Simulation summary

Calculations on the band of the umbrella of CH3 bonded to Si (one mode per cell) at the reacting site before the step SiMe3* → SiMe2* + Me* (earlier: SiMe3(NMe2) dissociates at its bond to NMe2) on bare Ru(0001) (1.0 nm² cell) with DFT-PBEsol (remark: such values missed their lab check in r2SCAN+rVV10) yield a harmonic vibrational wavenumber ν̃ of 1174 cm-1.
Calculations on the band of the Ge-H stretch of GeH bonded to three Ge (3 modes per cell) at the reacting site after the step BH3(g) → BH2* + H* (at two bonded surface atoms (bare Ge and bare Ge)) on otherwise H-covered Ge(110) (1.4 nm² cell) with r2SCAN+rVV10 (remark: the product may have lower forms) yield an intensity-weighted band center in the harmonic approximation of 2061 cm-1, a ν_anh (Morse estimate) of 1980 cm-1 and a harmonic wavenumber after deuteration (H → D) of 1467 cm-1.
With r2SCAN+rVV10, we obtain for the band of the symmetric C-H stretch of CH3 bonded to Si (the higher in wavenumber of 2 such; 2 modes per cell) at the reacting site after the step SiMe3Cl → SiMe3* + Cl* on (-111)-oriented monoclinic HfO2 with a bare surface (1.3 nm² surface cell) (remark: such values missed their lab check in r2SCAN+rVV10; the product may have lower forms) an intensity-weighted band center in the harmonic approximation of 3010 cm-1, a ν_anh (Morse estimate) of 2883 cm-1 and a harmonic wavenumber after deuteration (H → D) of 2162 cm-1.
With DFT-PBEsol, we obtain for the band of the skeletal bend at Mo bonded to three N and Si (mixed with the motion of the slab's own bonds; the lower in wavenumber of 2 such; one mode per cell) at the reacting site after the step Si-H* + Mo(NtBu)2(NMe2)2 → Si-Mo(NtBu)2(NMe2)* + HNMe2 on Si(100)-(2×1) with the dangling bond of each dimer atom saturated by H (1.2 nm² surface cell) (remark: the product may have lower forms; less sure, as it couples to atoms that were held) a harmonic vibrational wavenumber ν̃ of 303 cm-1.
Calculations on the band of the Mo-O stretch of O bonded to Mo (one mode per cell) at the reacting site before the step O-H* + O-MoOCl3* → (O)2MoOCl2* + HCl (earlier: MoOCl4 binds at O-H and loses Cl as HCl) on a-SiO2 with 4.1 surface OH sites per nm² (1.5 nm² surface cell) with DFT-PBEsol (remark: such values missed their lab check in r2SCAN+rVV10; one small patch, and a learned potential made the glass) yield a harmonic vibrational wavenumber ν̃ of 1029 cm-1.
With HSE06 at r2SCAN's lattice, we obtain for the N self-interstitial next to a Fe atom occupying a Ga lattice site in wurtzite gallium mononitride (charge 0, Cs symmetry, local vibrational mode: the 2nd highest of 4, mainly a stretch of Fe-N) an ω_harm of 837 cm-1.
With HSE06 at r2SCAN's lattice, we obtain for H at an interstitial site next to a Cd vacancy in zinc-blende cadmium(II) telluride (F-43m) (charge +1, Cs symmetry, local vibrational mode: the highest of 3 found about its light atoms, mainly a stretch of Te-H) a harmonic mode frequency ω (64-site supercell, Brillouin zone sampled at one point) of 2090 cm-1.
Calculations on the band of the symmetric N-C stretch of CH3 bonded to N (mixed with the rock of CH3 bonded to N; the higher in wavenumber of 2 such; one mode per cell) at the reacting site after the step SiMe2(NMe2)2 → SiMe2(NMe2)* + NMe2* on bare (0001) surface of α-Al2O3 (1.4 nm² surface cell) with DFT-PBEsol (remark: such values missed their lab check in r2SCAN+rVV10; other bonds also changed, which the equation doesn't show; the product may have lower forms) yield a harmonic vibrational wavenumber ν̃ of 989 cm-1.
Calculations on Cl on C's site next to interstitial O in 4H-SiC (P63mc) (4H polytype, charge 0, Cs symmetry, local vibrational mode: the only one found about its light atoms) with PBEsol at r2SCAN's lattice yield an ω_harm of 1017 cm-1.
With r2SCAN+rVV10, we obtain for the band of the bend of OH bonded to Ga (the lower in wavenumber of 2 such; one mode per cell) at the reacting site after the step O-H* + AlMe3 → O-AlMe2* + CH4 on a-InGaZnO4 with 6.9 surface OH sites per nm² (1.2 nm² surface cell) (remark: such values missed their lab check in r2SCAN+rVV10; one small patch, and a learned potential made the glass; the product may have lower forms) a harmonic vibrational wavenumber ν̃ of 854 cm-1 and a harmonic wavenumber after deuteration (H → D) of 622 cm-1.
With PBEsol at r2SCAN's lattice, we obtain for H at an interstitial site next to a Mg atom occupying a Sc lattice site in C-type scandium(III) oxide (charge 0, C1 symmetry, local vibrational mode: the highest of 3, mainly a stretch of O-H) (remark: rough, as the stretch pulls hard on its neighbours) an ω_harm of 2546 cm-1.
With DFT-r2SCAN, we obtain for H at an interstitial site in zinc-blende gallium(III) antimonide (F-43m) (charge +1, C3v symmetry, local vibrational mode: the highest of 2, mainly a stretch of Sb-H) (remark: rough, as the stretch pulls hard on its neighbours) an ω_harm of 1782 cm-1, a harmonic mode frequency ω (64-site supercell, Brillouin zone sampled at one point) of 1761 cm-1 and a harmonic vibrational frequency of the deuterated defect (H → D) of 1263 cm-1.
With PBEsol at r2SCAN's lattice, we obtain for an O atom occupying an As lattice site next to a C atom occupying an As lattice site in cubic aluminium arsenide (charge 0, Cs symmetry, local vibrational mode: the highest of 12 found about its light atoms, mainly a stretch of Al-C) (remark: further local modes may be missing) a harmonic mode frequency ω (64-site supercell, Brillouin zone sampled at one point) of 674 cm-1.
With DFT-r2SCAN, we obtain for Ag on Zn's site next to interstitial Li in wurtzite ZnO (P63mc) (charge +1, Cs symmetry, local vibrational mode: the 5th highest of 5, mostly of atoms other than the defect's Li, in a phonon gap) (remark: its lab check passed, but had no case like this) an ω_harm of 288 cm-1.
Calculations on the band of the umbrella of CH3 bonded to C (the higher in wavenumber of 2 such; one mode per cell) at the reacting site after the step Ru(dmbd)(CO)3 → Ru(dmbd)(CO)2* + CO* (dmbd = 2,3-dimethylbutadiene) on clean W(110) surface (1.1 nm² surface cell) with rev-vdW-DF2 (remark: such values missed their lab check in r2SCAN+rVV10; the product may have lower forms) yield a harmonic vibrational wavenumber ν̃ of 1356 cm-1.
Calculations on the band of the rock of CH3 bonded to N (the 3rd highest in wavenumber of 3 such; one mode per cell) at the reacting site before the step NMe2* + H* → HNMe2 (earlier: HNMe2 dissociates at a bond to H) on clean Rh(111) surface (1.0 nm² surface cell) with DFT-PBEsol (remark: such values missed their lab check in r2SCAN+rVV10) yield a harmonic vibrational wavenumber ν̃ of 1015 cm-1.